Simulation summary

LDA predicts that ScNiGa in Imma has a DOS within ~0.4 eV of EF of 0.776 states/eV per atom.
r²SCAN predicts that SrMgNi2Si2 in P-3m1 has a DOS within ~0.4 eV of EF of 0.435 states/eV per atom.
r²SCAN+rVV10 gives Pd2S in P6_3/mmc a DOS within ~0.4 eV of EF of 0.514 states/eV per atom.
PBEsol predicts that In8TeSeS2 in Pmm2 ((1,1) superlattice) (remark: doubtful) has a DOS within ~0.4 eV of EF of 0.286 states/eV per atom.
r²SCAN predicts that BaSrRuNbO6 in R-3m (2 + 2 superlattice) has a DOS within ~0.4 eV of EF of 0.259 states/eV per atom, a spin polarisation near the Fermi level of -84.95 % and a largest on-site spin moment of 0.902 μB.
vdW-DF-cx gives WRu2In in Fm-3m a DOS within ~0.4 eV of EF of 1.190 states/eV per atom.
HSE06 gives U2AsPS2 in P4/nmm ((2,2) superlattice) a DOS within ~0.4 eV of EF of 0.366 states/eV per atom, a spin polarisation near the Fermi level of 40.07 % and a largest on-site spin moment of 2.242 μB.
rSCAN predicts that PdCu4Au2 in P-4m2 has a DOS within ~0.4 eV of EF of 0.284 states/eV per atom.
r²SCAN gives Y4AlGaSn4 in Pmmn ((2,2) superlattice) a DOS within ~0.4 eV of EF of 0.448 states/eV per atom.
revTPSS predicts that SnMoO4 in I4_1md has a DOS within ~0.4 eV of EF of 0.192 states/eV per atom, a spin polarisation near the Fermi level of 74.72 % and a largest on-site spin moment of 1.749 μB.
HSE06+D3(BJ) gives tantalum(IV) telluride in P-6m2 a DOS within ~0.4 eV of EF of 0.611 states/eV per atom.
PBEsol predicts that CuAgAlFeS4 in I-4 ((1,1) superlattice) (remark: not the ground state) has a DOS within ~0.4 eV of EF of 0.479 states/eV per atom, a spin polarisation near the Fermi level of -11.79 % and a largest on-site spin moment of 3.277 μB.
r²SCAN predicts that tungsten hemiboride in I4/mcm has a DOS within ~0.4 eV of EF of 0.503 states/eV per atom.
TPSS predicts that Nb2ZrTiSi4 in Pm has a DOS within ~0.4 eV of EF of 0.503 states/eV per atom.
PBEsol predicts that YCd3 in Fm-3m has a DOS within ~0.4 eV of EF of 0.329 states/eV per atom.
PBEsol predicts that Ni4Au in Immm has a DOS within ~0.4 eV of EF of 1.504 states/eV per atom, a spin polarisation near the Fermi level of -60.15 % and a largest on-site spin moment of 0.644 μB.
PBEsol predicts that Ba2RuNbO6 in Fm-3m has a DOS within ~0.4 eV of EF of 0.336 states/eV per atom, a spin polarisation near the Fermi level of -41.48 % and a largest on-site spin moment of 0.739 μB.
PBEsol predicts that PtCo4 in I4/m has a DOS within ~0.4 eV of EF of 1.167 states/eV per atom, a spin polarisation near the Fermi level of -54.18 % and a largest on-site spin moment of 1.664 μB.
LDA predicts that NbPd3 in Pmmn has a DOS within ~0.4 eV of EF of 0.600 states/eV per atom.
HSE06 predicts that Ti2Al3Pt3 in R-3m ((1,1) superlattice) has a DOS within ~0.4 eV of EF of 0.410 states/eV per atom.
PBEsol predicts that Ga2B2P3Sb in P3m1 has a DOS within ~0.4 eV of EF of 0.206 states/eV per atom.
LDA gives Hf2ZrN in Cmmm a DOS within ~0.4 eV of EF of 0.525 states/eV per atom.
mBEEF predicts that LaAlY2Ag4 in P4/mmm ((1,1) superlattice) has a DOS within ~0.4 eV of EF of 0.649 states/eV per atom.
PBEsol+SOC gives Mn2Al4GaGe in P-6m2 ((1,1) superlattice) a DOS within ~0.4 eV of EF of 0.697 states/eV per atom, a largest on-site spin moment of 0.925 μB and a maximum absolute m_orb over all atomic sites of 0.092 μB.